First-principles data

Task: estimate the DFT-r2SCAN result for Cs3Pt6Sn2Ge4 [Fmmm, No. 69].
Answer: net spin moment 0.00 μB per atom

Task: estimate the r2SCAN+rVV10 result for Ac4SbSi2O8Cl [P21/m].
Answer: net spin moment 0.00 μB per atom

Task: estimate the DFT-HSE06 result for NaAgGeF6 [Pnn2, No. 34].
Answer: net spin moment 0.00 μB per atom

Task: estimate the r2SCAN+U result for thortveitite-type Mn2P2O7.
Answer: net spin moment 0.00 μB per atom

Task: estimate the DFT-HSE06 result for CoCrO3 [R-3, No. 148].
Answer: net spin moment 0.00 μB per atom

Task: estimate the DFT-HSE06 result for RbBiO2 [C2/c, No. 15].
Answer: net spin moment 0.00 μB per atom

Q: What does r2SCAN+rVV10 give for Ga16TeO24F6 [P-3, No. 147]?
A: The net spin moment is 0.00 μB per atom.

Q: What does r2SCAN0 give for Sr16CuZr7O32 [P2/m] (remark: the magnetic order is undecided)?
A: The net spin moment is 0.02 μB per atom.